Y2Br2Cl [C2/m] by DFT-r2SCAN → CBM effective mass 1.69 m₀
NiSiSe [Pca2₁] by DFT-r2SCAN → crystallographic density Dx 5.97 g/cm3, E_hull (compound itself excluded from the hull) 202 meV/atom, atomisation energy per atom 4.27 eV atom⁻¹
beta-K₂Te₂ by r²SCAN+rVV10 → minimum optical phonon frequency at q = 0 35 1/cm, highest zone-centre phonon wavenumber with the longitudinal-optical (LO) correction 175 1/cm
HfTaTl5Te [P4/nmm] by r²SCAN+rVV10 → transport spin polarization (negative if minority spins dominate) 0.0 %, Fermi velocity (RMS average) 6.09 10⁵ m/s, minimum plasma frequency over all directions 2.13 eV, ρλ product 16.9 10⁻¹⁶ Ω m², ρ0λ along the optimal transport axis 12.5 10⁻¹⁶ Ω m², ρ × λ (worst-case axis) 54.7 10⁻¹⁶ Ω m²
MgGa₃ [I4/mmm] by DFT-r2SCAN → crystallographic density Dx 5.43 g/cm3, E_hull (compound itself excluded from the hull) 87 meV/atom, atomisation energy per atom 2.59 eV atom⁻¹, electronic DOS g(EF) 0.33 per eV per atom
BaMg2(AsO4)2 [R-3] by DFT-HSE06 → computed bandgap 5.76 eV
SrZn₃ZrN₄ [P4₂/m] by r²SCAN with independent particles and HSE06's gap → high-frequency dielectric constant ε∞ in the independent-particle approximation 6.20, Abbe value 12.9, polarization-dependent absorption edge shift 0.15 eV, theoretical maximum solar cell efficiency for a film 500 nm thick 4.7 %, absorption coefficient at 589 nm 0.00 per μm
RbHgScTe₃ [Cmcm] by DFT-r2SCAN → electronic part of the relative permittivity (εel) 7.92, wavenumber of the softest optical phonon 28 1/cm, highest zone-centre phonon wavenumber with the longitudinal-optical (LO) correction 224 1/cm, maximum refractive index n over all polarization directions 3.12, maximum principal value of the scandium Born effective charge tensor 5.10 e
Li2ZrF6 [C2/c] by DFT-HSE06 → computed Eg^dir 7.96 eV
InGaS3 [R3m] by r²SCAN+rVV10 → atomic volume 22.0 Å^3/atom
Tc3Mn [Pm-3m] by DFT-r2SCAN → total magnetic moment per atom 0.00 μ_B/atom
Cu2MgGeSe4 [Pmn21] by r²SCAN+rVV10 → E_form -0.56 eV atom⁻¹
CsMnCrBr6 [F-43m] by r²SCAN+U+rVV10 → minimum energy spacing between the highest and second-highest valence bands near the band edge 0.00 eV, mh* along the lightest direction 1.43 m₀, effective hole mass mh* along the direction of largest mass 1.43 m₀, VB1–VB2 splitting at the VBM 0.00 eV
KNa(IO₃)₂ [P2₁] by r²SCAN, of the electrons alone, at long wavelengths → RI 1.759, optical anisotropy Δn 0.105
HgAl2S4 [I-4] by DFT-r2SCAN → effective hole mass mh* along the direction of largest mass 2.46 m₀, VB1–VB2 splitting at the VBM 0.33 eV, smallest vertical energy difference between the electron band and the next band near the CB edge 1.49 eV, minimum energy spacing between the highest and second-highest valence bands near the band edge 0.16 eV, splitting between the spin-up and spin-down conduction band minima 0.00 eV, magnitude of the exchange splitting of the valence band edge 0.00 eV
Na2HfSe3 [C2/m] by r²SCAN+rVV10 → E_form -1.53 eV atom⁻¹